Computed values

1. FrK2Sb [Fm-3m]: r2SCAN+rVV10 average Bader volume of Fr 44.5 Å3, average Bader volume of K 23.3 Å3, average Bader volume of Sb 69.5 Å3